{"formula": "bare GaAs(110)", "case": "surface As atom (bonded to 3 Ga, and to Ti of the adsorbate; 0.2 Å below the adsorbate-free surface's top heavy atom) beside intact adsorbed Ti(NMe2)4, coverage 0.74 per nm²", "xc": "HSE06 ΔSCF on r²SCAN+rVV10 geometries", "remark": "its lab check passed, but had no case like this", "core-level As 3d5/2 binding-energy shift (relative to the substrate's own line) [eV]": -0.47}